DFT results

A surface Ru atom (bonded to H, O and 9 Ru; 1.1 Å below the adsorbate-free surface's top heavy atom; one of 2 alike) beside reacted SiHCl3 (split into Cl2Si (on O and Ru), H (on Ru) and Cl (on Ru)) on Ru(0001) with one hcp-bound O atom per four top-layer Ru atoms (2×2 periodicity) (coverage 0.99 per nm²) was studied in RPBE ΔSCF on r2SCAN+rVV10 geometries (remark: its lab check passed, but had no case like this; other products may be lower), where its core-level Ru 3d5/2 binding energy (from the Fermi level, calibrated to one measured line) equals 280.03 eV and its core-level Ru 3d5/2 binding-energy shift (relative to the substrate's own line) equals 0.03 eV.